Calculated properties

r2SCAN meta-GGA predicts that Mo2 Nb1 O8 Ta1 [No. 35] (remark: doubtful: it includes the strain energy of another functional's geometry) has an excess enthalpy over a mechanical mixture of P-421m MoTaO₄ and P-421m MoNbO₄ of -1.306 meV per atom.